Calculated properties

FeNiB in Ima2 was studied in MACE-MPA-0 (machine-learned potential), where its Hill shear modulus equals 118.9 GPa and its isotropic Young's modulus in the Voigt–Reuss–Hill (VRH) scheme equals 305.2 GPa.
Within SevenNet-l3i5 (machine-learned potential), TlBiSeTe in R3m is found to have a Hill shear modulus of 12.89 GPa, an isotropic Young's modulus in the Voigt–Reuss–Hill (VRH) scheme of 33.67 GPa, a c11 of 50.99 GPa, a c12 of 19.39 GPa, a c13 of 21.66 GPa and a c33 of 35.69 GPa.
BaSrHfTiO6 in Pmm2 was studied in r²SCAN+D3(BJ), where its Hill shear modulus equals 100.1 GPa, its isotropic Young's modulus in the Voigt–Reuss–Hill (VRH) scheme equals 248.6 GPa, its highest zone-center phonon frequency of the computed cell equals 803.7 cm-1, its Poisson's ratio (Voigt–Reuss–Hill average) equals 0.242, its longitudinal wave velocity of the polycrystalline aggregate equals 6.557 km/s and its v_t (polycrystal) equals 3.826 km/s.
Within MACE-MPA-0+D3(BJ) (machine-learned potential), LaSiGeTaO8 in I-4m2 is found to have a Hill shear modulus of 80.25 GPa, an isotropic Young's modulus in the Voigt–Reuss–Hill (VRH) scheme of 212.1 GPa, a c11 of 359.2 GPa, a c12 of 73.89 GPa, a c13 of 138.0 GPa and a c33 of 372.4 GPa.
Within PET-OMat-S (machine-learned potential), Pt3PdSi2 in C222 is found to have a Hill shear modulus of 45.72 GPa, an isotropic Young's modulus in the Voigt–Reuss–Hill (VRH) scheme of 126.8 GPa and a Poisson's ratio (Voigt–Reuss–Hill average) of 0.386.
CoNiCu in I4mm was studied in MACE-MPA-0 (machine-learned potential), where its Hill shear modulus equals 78.41 GPa, its isotropic Young's modulus in the Voigt–Reuss–Hill (VRH) scheme equals 204.1 GPa, its c11 equals 300.9 GPa, its c12 equals 76.20 GPa, its c13 equals 135.8 GPa and its c33 equals 246.2 GPa.
FeCo7 in P-6m2 was studied in MEAM (force field), where its Hill shear modulus equals 77.86 GPa, its isotropic Young's modulus in the Voigt–Reuss–Hill (VRH) scheme equals 207.3 GPa, its highest zone-center phonon frequency of the computed cell equals 305.4 cm-1, its mixing energy relative to Co and Fe in the P63/mmc structure equals -33.01 meV atom⁻¹, its Poisson's ratio (Voigt–Reuss–Hill average) equals 0.331 and its longitudinal wave velocity of the polycrystalline aggregate equals 5.959 km/s.
SnSiC2 in P3m1 was studied in PET-OMat-S (machine-learned potential), where its Hill shear modulus equals 116.3 GPa, its isotropic Young's modulus in the Voigt–Reuss–Hill (VRH) scheme equals 279.6 GPa, its c11 equals 317.2 GPa, its c12 equals 83.18 GPa, its c13 equals 57.59 GPa and its c33 equals 381.2 GPa.
Within DFT-PBE, ZrAsPS6 in Pm is found to have a Hill shear modulus of 9.23 GPa, an isotropic Young's modulus in the Voigt–Reuss–Hill (VRH) scheme of 23.43 GPa, a highest zone-center phonon frequency of the computed cell of 612.9 cm-1, an alloy formation enthalpy from the P42/m parent compounds ZrP2S6 and ZrAs2S6 of 1.329 meV atom⁻¹, a Poisson's ratio (Voigt–Reuss–Hill average) of 0.269 and a longitudinal wave velocity of the polycrystalline aggregate of 3.327 km/s.
RuRhAl2 in P4/mmm was studied in SevenNet-0 (machine-learned potential), where its Hill shear modulus equals 62.64 GPa, its isotropic Young's modulus in the Voigt–Reuss–Hill (VRH) scheme equals 170.3 GPa, its c11 equals 269.6 GPa, its c12 equals 173.2 GPa, its c13 equals 167.5 GPa and its c33 equals 260.5 GPa.
rock-salt NaH was studied in DFT-PBEsol, where its Hill shear modulus equals 20.80 GPa, its isotropic Young's modulus in the Voigt–Reuss–Hill (VRH) scheme equals 48.76 GPa, its c11 equals 49.41 GPa, its c12 equals 12.49 GPa and its c44 equals 22.52 GPa.
Al2GaAs3 in Cc was studied in PET-OMat-S+D3(BJ) (machine-learned potential), where its Hill shear modulus equals 39.71 GPa, its isotropic Young's modulus in the Voigt–Reuss–Hill (VRH) scheme equals 100.4 GPa, its highest zone-center phonon frequency of the computed cell equals 361.4 cm-1, its Poisson's ratio (Voigt–Reuss–Hill average) equals 0.264, its empirically predicted hardness H_V equals 5.997 GPa and its longitudinal wave velocity of the polycrystalline aggregate equals 5.417 km/s.
Within PET-OMat-S (machine-learned potential), CsRb3Au7Sn2 in R3m is found to have a Hill shear modulus of 10.24 GPa, an isotropic Young's modulus in the Voigt–Reuss–Hill (VRH) scheme of 27.86 GPa, a highest zone-center phonon frequency of the computed cell of 171.1 cm-1, an alloy formation enthalpy from the R-3m parent compounds Cs4Au7Sn2 and Rb4Au7Sn2 of 1.194 meV atom⁻¹, a Poisson's ratio (Voigt–Reuss–Hill average) of 0.360 and a longitudinal wave velocity of the polycrystalline aggregate of 2.425 km/s.
Pb2SeS in P4/mmm was studied in DFT-PBEsol, where its Hill shear modulus equals 30.64 GPa, its isotropic Young's modulus in the Voigt–Reuss–Hill (VRH) scheme equals 77.86 GPa, its alloy formation enthalpy from the Fm-3m parent compounds PbS and PbSe equals 13.17 meV atom⁻¹, its Poisson's ratio (Voigt–Reuss–Hill average) equals 0.271, its longitudinal wave velocity of the polycrystalline aggregate equals 3.478 km/s and its v_t (polycrystal) equals 1.951 km/s.
Within PET-MAD-S 1.6 (machine-learned potential), Bi4Se3SI4 in Pm is found to have a Hill shear modulus of 6.26 GPa, an isotropic Young's modulus in the Voigt–Reuss–Hill (VRH) scheme of 16.22 GPa, a highest zone-center phonon frequency of the computed cell of 285.6 cm-1, a Poisson's ratio (Voigt–Reuss–Hill average) of 0.295, a longitudinal wave velocity of the polycrystalline aggregate of 1.822 km/s and a v_t (polycrystal) of 0.983 km/s.
Within MACE-MPA-0+D3(BJ) (machine-learned potential), LaYTa2O8 in C2 is found to have a Hill shear modulus of 66.67 GPa, an isotropic Young's modulus in the Voigt–Reuss–Hill (VRH) scheme of 173.8 GPa and a highest zone-center phonon frequency of the computed cell of 782.6 cm-1.